DFT results

- monoclinic Cu₂PdTe₂Se (space group C2/m): r2SCAN meta-GGA R(450 nm) 38 %, R(550 nm) 60 %, R(633 nm) 60 %, R(650 nm) 60 %
- NaAgF3 (space group P21/c): r2SCAN meta-GGA cell volume per atom 14 Å^3/atom